Task: estimate the optB88-vdW//rev-vdW-DF2 result for CHC(CH)N* on Si-terminated CoSi2(111) (remark: the same calculation in rev-vdW-DF2 missed its lab check).
Answer: formation energy E_f with respect to gaseous CH4, NH3 and H2 4.40 eV

Q: What does r2SCAN give for As on F's site in CaF2 (space group Fm-3m)?
A: The minimum As–Ca interatomic distance in charge state -2 is 2.59 Å and the off-center displacement of As (charge state -2) is 0.90 Å.

Task: estimate the HSE06 + Boltzmann transport with a constant mean free path result for Li5 Na1 Sn4 (space group R3m) (r²SCAN geometry) (remark: the same calculation in r2SCAN missed its lab check).
Answer: weak-field ordinary Hall coefficient at 295 K with the magnetic field along the a axis -13.3 ×10⁻¹⁰ m³/C, initial slope dρ_H/dB of the ordinary Hall resistivity at 295 K for B ∥ c (negative if electron-like) -4.43 ×10⁻¹⁰ m³/C and direction-averaged ordinary low-field Hall coefficient RH at 295 K (negative for electrons) -10.3 ×10⁻¹⁰ m³/C

Q: What does transition-state theory on optB88-vdW//r2SCAN+rVV10 give for the reaction Hf(NMe2)4 → C8H23HfN4* + H* (by C-H scission; Hf(NMe2)4 = tetrakis(dimethylamido)hafnium) at a full inhibitor layer of butanethiol (bound by BuSH → C4H9S* + H*; 5.1 per nm²), less one molecule per cell, on bare C54-TiSi2(001) (1.57 nm² cell, gas at 10 Pa) (remark: not checked against measurements; an unconfirmed saddle; the slab has a lower form; with estimated vibrations)?
A: The log10 of the forward rate constant from the adsorbed state (s⁻¹) at 250 °C is -12.8.

Q: What does PBEsol give for ruthenium on the Sc sublattice at the Σ5 (310)[001] symmetric tilt grain boundary in L1₂-ordered Al3Sc (solute coverage of 0.95 nm⁻²) (remark: not checked against measurements)?
A: The segregation energy at the most favorable site relative to the corresponding bulk Al3Sc site, negative if segregating is -0.97 eV.

Task: estimate the RPBE//r2SCAN+rVV10 result for the reaction N-SiH3* + N → N-SiH2* + NH (hydrogen abstraction by a radical; following N-H* + SiH3(NiPr2) → N-SiH3* + HNiPr2; the grafted Si is bonded to one NH of the surface) on β-Si3N4(0001) with 6.0 NH2 and 6.0 NH per nm² (1.50 nm² cell) (remark: not checked against measurements; no other adsorption site was searched).
Answer: adsorption energy prior to reaction (negative values indicate binding) 0.04 eV

Q: What does r2SCAN give for V_O in TiN(001)/a-HfO2/TiN(001) with 5.2 additional O/nm² (4-fold Hf-coordinated site in a-HfO2, 8.0 Å from the electrode's outermost plane at interface 2, 8.6×10¹³ cm⁻²) (remark: one site in one model; only metastable here)?
A: The charge state q(EF = EF,electrode) is 2 e, the number of electrons transferred from the defect to the electrode (Bader) is 0.68 and the shortest distance between Hf atoms across the vacancy is 3.43 Å.

Task: estimate the r2SCAN with HSE06 band edges result for the Ag(Si) defect in 4H-SiC (Wyckoff 2b, 4 × C at ⟨d⟩ = 1.89 Å, all Δμ = 0 relative to the elements) (remark: not converged with the cell's size; not checked against measurements).
Answer: formation energy ΔEf with the Fermi level at the center of the bandgap 6.78 eV and q minimizing the formation energy E_f(q) at EF = Eg/2 above the VBM 0.00 e

Task: estimate the r2SCAN result for the F(i)-H(i) complex in Ga1 In1 O4 Zn1 (space group P2/m) (Ga and Zn ordered in rows, charge 0, C1 symmetry, local vibrational mode: the 3rd highest of 6, a bend or wag of H across its bond to O).
Answer: harmonic isotopic shift on replacing ¹⁶O with ¹⁸O at a site 2.31 Å from the defect's F -0.8 1/cm

Q: What does PBE0-D3(BJ) give for gaseous NiCp(allyl)?
A: The shortest center-to-ligand Ni-C distance is 1.918 Å, the longest Ni–C coordination distance at the Ni center is 2.161 Å, the intrinsic atomic orbital (IAO) charge of the central Ni atom is 0.88 e and the atoms-in-molecules (AIM) charge of the central Ni atom is 0.58 e.

Task: estimate the rev-vdW-DF2//r2SCAN+rVV10 result for the reaction SiH2Cl* → SiH2* + Cl* (further dissociation; following SiH2Cl2 → SiH2Cl* + Cl*; the grafted Si is bonded to three Mo of the surface) on Mo(110) clean surface (slab model with a 1.12 nm² lateral cell) (remark: not checked against measurements).
Answer: ΔE_rxn -0.51 eV and reaction energy for forming the product at the most favorable site found -0.89 eV

Task: estimate the HSE06 result for substitutional O2 on the Te site in a freestanding 2H-MoTe2 monolayer.
Answer: stable defect charge q (EF = midgap) 0.00 e, highest stable charge state 0.00 e and stable charge state, min. -1 e